DFT results

With MGGAC, we obtain for a neutral Sb vacancy (V_{Sb}) in Nb2CSb (R-3m) (28-atom cell) an electronic DOS in a window of about ±0.4 eV centered on the Fermi energy of 0.633 states/eV per atom. With mBEEF, we obtain for Ta2NiPtSi2 (P-4m2) an electronic DOS in a window of about ±0.4 eV centered on the Fermi energy of 0.834 states/eV per atom. Calculations on a neutral C vacancy (V_{C}) (next to 6 Ti) in HfTi4C2N3 (R3m) (40-atom cell) with r²SCAN+SOC yield an electronic DOS in a window of about ±0.4 eV centered on the Fermi energy of 0.331 states/eV per atom. Calculations on A15 Nb3Sn (Pm-3n) with vdW-DF yield an electronic DOS in a window of about ±0.4 eV centered on the Fermi energy of 1.187 states/eV per atom. Calculations on Y2FeC4 (Ibam) with PBEsol yield an electronic DOS in a window of about ±0.4 eV centered on the Fermi energy of 0.219 states/eV per atom. With r²SCAN+SOC, we obtain for Ta7VC8 (P-1) an electronic DOS in a window of about ±0.4 eV centered on the Fermi energy of 0.340 states/eV per atom. Calculations on PrNi4Cd (F-43m) with r²SCAN yield an electronic DOS in a window of about ±0.4 eV centered on the Fermi energy of 1.132 states/eV per atom, an electron spin polarization in an energy window around E_F of 67.30 % and a highest spin moment of any atom of 1.893 μB. With r²SCAN, we obtain for Ba2RuFeO6 (Fm-3m) (remark: not the ground state) an electronic DOS in a window of about ±0.4 eV centered on the Fermi energy of 0.226 states/eV per atom, an electron spin polarization in an energy window around E_F of 65.35 % and a highest spin moment of any atom of 4.001 μB.